Calculated properties

* Hf4ZrSe6Te4 [P3m1], neutral native Se interstitial, supercell size: 45 atoms: PBEsol DOS within ~0.4 eV of EF 0.251 states/eV per atom
* SnGe5Si8 [R3m], neutral Ge vacancy (site 3 of 5), 42-atom cell: r2SCAN (remark: doubtful: a label or description may not fit the structure that was computed) DOS within ~0.4 eV of EF 0.144 states/eV per atom